DFT results

Formula, System, Method, Remark, Electron barrier height for polarization directed away from the interface [eV], n-type Schottky barrier with polarisation pointing towards the interface [eV], Hole Schottky barrier height with polarization pointing away from the interface [eV], Hole Schottky barrier height with polarization pointing toward the interface [eV]
a shorted capacitor of wurtzite Al0.67Sc0.33N (0001) between Mo(110) electrodes, "8 cation planes thick, ordered alloy with zigzag chains of the rarer cation, bcc Mo strained to fit the film, single domain, with Si in place of all the outermost cations at its top interface, polarized away from the top interface", PBEsol on r²SCAN+rVV10 geometries, the same calculation in HSE06 missed its lab check; an interface reacted, 0.56, 1.09, 2.13, 1.60